Computed values

[HLE17] TiRuBr6 in P-31m, biaxial ε∥ = +0.5%, (0001) plane: calculated smallest direct gap = 0.805 eV
[DFT (LDA)] KInF3 in R3: calculated smallest direct gap = 2.926 eV
[optB86b-vdW] C2HgN2 in I-42d, at 6 GPa: calculated smallest direct gap = 4.425 eV
[DD-r2SCANH] In5Br4I in C2/m: calculated smallest direct gap = 2.114 eV